1. Zr5Ti3N8 in Cmm2, neutral Ti vacancy (site 1 of 2), 32-atom cell, from the pure elements: HSE (remark: doubtful: it includes the strain energy of another functional's geometry) formation enthalpy 2.95 eV
2. RhZn, film with its surfaces parallel to the (110) planes, thickness ≈ 10 Å: HSE density of electronic states g(E) within roughly 0.2 eV on either side of the Fermi level 0.380 states/eV per atom
3. Co4P4TeSe3 in Pc: WC (remark: doubtful: it includes the strain energy of another functional's geometry) E_mix (ref. CoPSe and CoPTe, both Pbca) 19.12 meV atom⁻¹
4. Mo₃ReS₆Se₂ in #25, neutral v_S defect (next to 2 Mo and 1 Re), 24-atom supercell: vdW-DF density of electronic states g(E) within roughly 0.4 eV on either side of the Fermi level 0.189 states/eV per atom
5. CsClF₆(112̄0) surface in #166, 14.3-Å-thick slab: GGA-PBEsol ionisation energy 7.79 eV
6. TiSn₃S₆Se₂ in #166, Te_Se defect, 1 out of 4: GGA-PBEsol ΔE_sub 0.44 eV
7. ordered Sr₀.₅Ca₀.₅Te₂(100) surface in #125, 6.8-Å-thick slab: DFT-LDA electron affinity (EA) 4.25 eV
8. MoWPt4Si6 in Pm: GGA-PBEsol density of electronic states g(E) within roughly 0.4 eV on either side of the Fermi level 0.213 states/eV per atom, E_mix (ref. MoPt₂Si₃ and WPt₂Si₃, both Pmc21) -0.533 meV atom⁻¹
9. Pb4Sn2S3Se3 in P1, Tl substituting for Pb (site 4 of 4), 1 in 8: mBEEF (remark: doubtful: it includes the strain energy of another functional's geometry) ΔE_sub 0.43 eV
10. PrSF in #129: GGA-PBEsol maximum spin magnetic moment on a single atom 1.926 μ_B
11. Y₂OsNiSi₂Ge₂ in #6: HSEsol (remark: doubtful: it includes the strain energy of another functional's geometry) E_mix (ref. Y₂OsNiGe₄ and Y₂OsNiSi₄, both Amm2) -0.036 meV atom⁻¹
12. Ga₅AlSn in #123, neutral Hᵢ defect, 28-atom simulation cell, with respect to the elemental phases: r2SCAN+SOC formation enthalpy 1.53 eV
13. BaSr₂Cu in #160: GGA-PBEsol density of electronic states g(E) within roughly 0.4 eV on either side of the Fermi level 1.055 states/eV per atom
14. BaLa₃ in #123: vdW-DF-cx density of electronic states g(E) within roughly 0.2 eV on either side of the Fermi level 1.468 states/eV per atom, mean Fermi velocity ⟨v_F⟩ 2.948 10⁵ m/s
15. Ta₄RhCo(101) surface in #124, 7.8-Å-thick slab: GGA-PBEsol γ_surf 2.90 J m⁻²
16. Ga5AlN6 in Pm, neutral Ga vacancy (site 5 of 5), 24-atom cell, from the pure elements: MACE-MPA-0 (machine-learned potential) formation enthalpy 7.04 eV
17. In₂Ga₃Al₂N₇ in #8: r²SCAN enthalpy of formation -0.71 eV atom⁻¹
18. Sc₂SiSe(110) surface in #63, 7.6-Å-thick slab: r2SCAN+SOC electron work function 2.68 eV
19. DyTiGe, film with its surfaces parallel to the (001) planes, t ≈ 8 Å, outermost Dy atoms replaced with Lu: HLE17 electron work function 3.11 eV
20. Ca₃PdCu, film with its surfaces parallel to the (010) planes, about 8 Å thick, orientation given in the ordered crystal's axes, with barium in place of the outermost calcium: r²SCAN density of electronic states g(E) within roughly 0.2 eV on either side of the Fermi level 0.560 states/eV per atom
21. Ag3Ga2 in R-3, (10-11) surface, 12.0 Å film: HSE (remark: doubtful: it includes the strain energy of another functional's geometry) γ_surf 0.49 J m⁻²
22. MgCd₂Se₃ in #5: r²SCAN theoretical VBM–CBM gap 1.10 eV
23. RhNiCu2 in C2/m, (010) surface, 5.1 Å film: SevenNet-l3i5 (machine-learned potential) γ_surf 1.93 J m⁻²
24. CaAg₂Ga₂(100) surface in #129, 4.3-Å-thick slab: GGA-PBEsol (remark: doubtful) density of electronic states g(E) within roughly 0.2 eV on either side of the Fermi level 0.667 states/eV per atom
25. Ga₈Te₅Se₂S in #6: r2SCAN+D3(BJ) mean separation ⟨d⟩ between selenium and its 3 closest neighbors 2.488 angstrom, mean separation ⟨d⟩ between sulfur and its 3 closest neighbors 2.400 angstrom
26. CaInGaF6 in P312, neutral H interstitial, 27-atom cell: SCAN+rVV10 theoretical largest energy gap near the Fermi level 2.139 eV, theoretical HOMO-LUMO gap 1.200 eV
27. CsCuSe in #63: HSE theoretical VBM–CBM gap 2.77 eV
28. ZrGaSe in #129, neutral Se_Ga defect, 24-atom supercell: DFT-LDA density of electronic states g(E) within roughly 0.4 eV on either side of the Fermi level 0.339 states/eV per atom
29. HfPd₂In in #123, with +1.6% equibiaxial strain parallel to (001) in the ordered crystal's frame: HISS density of electronic states g(E) within roughly 0.4 eV on either side of the Fermi level 0.370 states/eV per atom
30. Hf4N5 in I4/m, C substituting for N (4-fold site), 1 in 20: BEEF-vdW density of electronic states g(E) within roughly 0.4 eV on either side of the Fermi level 0.175 states/eV per atom
31. Pd3Ge4 in R-3m, Cd substituting for Pd (next to 7 Ge and 1 Pd), 1 in 12: AM05 density of electronic states g(E) within roughly 0.4 eV on either side of the Fermi level 0.401 states/eV per atom
32. ScIn₃GaN₅ in #160: r2SCAN+rVV10 CBM effective mass 0.13 m₀